With r2SCAN meta-GGA, we obtain for Sr6Au5Sb (Immm) a 5d orbital population per Au atom (occupied states) of 9.9, a gold 5d band centre (filled states only, Fermi level at zero) of -4.50 eV, a 5s orbital population per Sb atom (occupied states) of 1.8, an antimony 5s band centre (filled states only, Fermi level at zero) of -9.15 eV, a 5p orbital population per Sb atom (occupied states) of 4.8 and an antimony 5p band centre (filled states only, Fermi level at zero) of -2.04 eV.

Calculations on NiPdP (P4/nmm) with r2SCAN meta-GGA yield a 3d orbital population per Ni atom (occupied states) of 8.8, a nickel 3d band centre (filled states only, Fermi level at zero) of -2.94 eV, a 4d orbital population per Pd atom (occupied states) of 9.1, a palladium 4d band centre (filled states only, Fermi level at zero) of -3.79 eV, a 3p orbital population per P atom (occupied states) of 3.7 and a phosphorus 3p band centre (filled states only, Fermi level at zero) of -5.77 eV.

Calculations on La8Co3Rh (Cm) with r2SCAN meta-GGA yield a 4d orbital population per Rh atom (occupied states) of 8.3 and a rhodium 4d band centre (filled states only, Fermi level at zero) of -3.05 eV.

With r2SCAN meta-GGA, we obtain for C2EuO6Tl (C2/c) a 4f orbital population per Eu atom (occupied states) of 6.2, a band center ε_4f − E_VBM of occupied Eu states of -1.16 eV, a 2p orbital population per C atom (occupied states) of 1.4, a band center ε_2p − E_VBM of occupied C states of -6.25 eV, a 2p orbital population per O atom (occupied states) of 4.7 and a band center ε_2p − E_VBM of occupied O states of -3.38 eV.

With r2SCAN meta-GGA, we obtain for AuLa2Pd4Sb3 (P-4m2) a 5d orbital population per Au atom (occupied states) of 9.7, a gold 5d band centre (filled states only, Fermi level at zero) of -4.46 eV, a 5s orbital population per Sb atom (occupied states) of 1.5, an antimony 5s band centre (filled states only, Fermi level at zero) of -10.04 eV, a 5p orbital population per Sb atom (occupied states) of 3.5 and an antimony 5p band centre (filled states only, Fermi level at zero) of -3.42 eV.

Calculations on Cs6HfS4 (P6_3mc) with r2SCAN+rVV10 yield a 5p orbital population per Cs atom (occupied states) of 6.0, a cesium 5p band centre (filled states only, Fermi level at zero) of -11.35 eV, a 5d orbital population per Hf atom (occupied states) of 2.8, a 3p orbital population per S atom (occupied states) of 5.0 and a sulfur 3p band centre (filled states only, Fermi level at zero) of -4.48 eV.

With r2SCAN+rVV10, we obtain for Na2NpI6 (R-3) a 6d orbital population per Np atom (occupied states) of 2.3, a 5f orbital population per Np atom (occupied states) of 4.0, a band center ε_5f − E_VBM of occupied Np states of -0.61 eV, a 5p orbital population per I atom (occupied states) of 5.3 and a band center ε_5p − E_VBM of occupied I states of -1.18 eV.

With r2SCAN meta-GGA, we obtain for LaPdP (P-6m2) a 3p orbital population per P atom (occupied states) of 3.8 and a phosphorus 3p band centre (filled states only, Fermi level at zero) of -3.30 eV.

Calculations on chalcopyrite lithium aluminum telluride with r2SCAN+rVV10 yield a 3p orbital population per Al atom (occupied states) of 1.8, a 5s orbital population per Te atom (occupied states) of 1.7, a band center ε_5s − E_VBM of occupied Te states of -10.41 eV, a 5p orbital population per Te atom (occupied states) of 4.7 and a band center ε_5p − E_VBM of occupied Te states of -1.70 eV.

With r2SCAN+rVV10, we obtain for C3H3O3F4 (C2/c) a 2p orbital population per F atom (occupied states) of 5.3 and a band center ε_2p − E_VBM of occupied F states of -4.74 eV.

Calculations on AlLaS3 (P2_1/c) with r2SCAN meta-GGA yield a 5d orbital population per La atom (occupied states) of 1.7, a 4f orbital population per La atom (occupied states) of 0.2, a band center ε_4f − E_VBM of occupied La states of -1.43 eV, a 3p orbital population per Al atom (occupied states) of 1.6, a 3p orbital population per S atom (occupied states) of 4.7 and a band center ε_3p − E_VBM of occupied S states of -1.96 eV.

Calculations on Hf2Zr2C3 (C2/m) with r2SCAN meta-GGA yield a 5d orbital population per Hf atom (occupied states) of 2.8, a 4d orbital population per Zr atom (occupied states) of 2.8, a 2p orbital population per C atom (occupied states) of 3.3 and a carbon 2p band centre (filled states only, Fermi level at zero) of -3.10 eV.

Calculations on BaBi2In (P4/mmm) with r2SCAN+rVV10 yield a 5p orbital population per Ba atom (occupied states) of 6.0, a barium 5p band centre (filled states only, Fermi level at zero) of -13.67 eV, a 5s orbital population per In atom (occupied states) of 1.7, an indium 5s band centre (filled states only, Fermi level at zero) of -4.71 eV, a 5p orbital population per In atom (occupied states) of 1.8 and a 6s orbital population per Bi atom (occupied states) of 1.8.

Calculations on AlPtSr (P2_13) with r2SCAN meta-GGA yield a 5d orbital population per Pt atom (occupied states) of 9.3, a platinum 5d band centre (filled states only, Fermi level at zero) of -3.47 eV, a 3p orbital population per Al atom (occupied states) of 2.4 and an aluminum 3p band centre (filled states only, Fermi level at zero) of -2.59 eV.

Calculations on C26H28CoN6O8 (P-1) with r2SCAN+rVV10 yield a 2p orbital population per C atom (occupied states) of 2.6, a band center ε_2p − E_VBM of occupied C states of -5.88 eV, a 2p orbital population per O atom (occupied states) of 4.9 and a band center ε_2p − E_VBM of occupied O states of -4.87 eV.

With r2SCAN meta-GGA, we obtain for Ca3CuIn3Si2 (P-62m) a 3p orbital population per Si atom (occupied states) of 3.5 and a silicon 3p band centre (filled states only, Fermi level at zero) of -2.29 eV.